compound  system  method  remark  shortest Ru–Al bond length between adsorbate and surface [angstrom]  shortest Ru_ads–Ru_surf distance [angstrom]  shortest Cl–Al bond length between adsorbate and surface [angstrom]  adsorbate Ru–Cl bond length [angstrom]
RuCl adsorbed on Al-terminated RuAl(100) precovered with 5.6 C per nm²  1.07 nm² cell  rev-vdW-DF2  the surface itself rearranges; the layer rearranges into a higher form than its reference, and a lower one may exist  2.56  2.80  2.40  2.45